Calculated properties

Task: estimate the DFT (r2SCAN) result for Zr$_3$O (P-31m).
Answer: volumetric mass density 6.65 g/cm3, E$_{hull}$ (compound itself excluded from the hull) 46 meV atom⁻¹, cohesion energy 6.45 eV atom⁻¹ and electronic density of states at the Fermi level N(E$_F$) 0.69 per eV per atom